First-principles data

Q: What does DD-PBE0 on HSE06 geometries give for a nearest-neighbor F(O)–H(i) pair in α-alumina (charge -1, spin 1/2, about C1 symmetry, nucleus: Al with 6 O at 1.79 to 2.00 Å, 3.22 Å from the atom with the most spin) (remark: this charge is never the stable one; the isotropic part lacks core polarization)?
A: The ²⁷Al isotropic hyperfine coupling constant is 44.7 MHz and the ²⁷Al dipolar hyperfine coupling b (A∥ = a_iso + 2b) is 2.10 MHz.